compound  symmetry  case  functional  remark  result
wurtzite GaN  P63mc  Ca on Ga's site next to Ca on Ga's site  HSE06 hybrid DFT  the host may rearrange around Ca_Ga–Ca_Ga(+1)  binding energy (E<sub>F</sub> at the VBM, energy cost of separating the pair) 0.68 eV
RuSnFeO<sub>6</sub>(110) surface  P4<sub>2</sub>nm, #102  top layer O (out of 3 O), then 2 O (out of 3 O) and Fe<sub>2</sub>Sn<sub>2</sub>Ru<sub>2</sub>O<sub>6</sub>  r2SCAN meta-GGA  -  vacuum work function 6.41 eV